Simulation summary

When Bi2SnSe4 (R-3m) is calculated with HSE06+D3, the volume is 27 Å^3/atom.
We ran r²SCAN on rhombohedral Nb4Au (11-20) (R-3m) and found that its surface energy is 2.0 J/m^2.
We ran r²SCAN+rVV10 on monoclinic UCo3Si2 (0 1 0) (C2/m) and found that its work function is 4.0 eV.
We ran r²SCAN on monoclinic SbB3O6 (C2) and found that its E_f(V_O) at the surface is 4.28 eV.
We ran DD-r²SCANH with spin-orbit coupling on rhombohedral Sr3(AsO4)2 (R-3m) and found that its smallest vertical gap relative to the band gap Eg, both from DD-r2SCANH is 0.07 eV.
We ran r²SCAN on Ca4Rh7Bi6 (Im-3m) and found that its volume is 21 Å^3/atom.
When the (010) surface of TiGaSi (Cmcm) is calculated with the study of adsorption in HSE06 (starting from r²SCAN's structures), the Cl adsorption energy (HSE06) is -1.81 eV, the OH adsorption energy (HSE06) is -1.28 eV and the HSE06 adsorption energy difference E_ads(Cl) − E_ads(OH) is -0.532 eV.
When Ga4GeSb2Te (I-42m) is calculated with HSE, the valence band complexity factor Nv*K* from HSE06 is 1.0, the HSE06 hole effective mass along the lightest direction is 0.27 m₀, the HSE06 hole effective mass along the heaviest direction is 0.31 m₀, the minimum vertical separation between the two highest valence bands near the VBM (HSE06) is 0.05 eV, the assured p-type complexity factor at the HSE06 level is 1.0 and the assured m*_DOS,h (HSE06) is 0.28 m₀.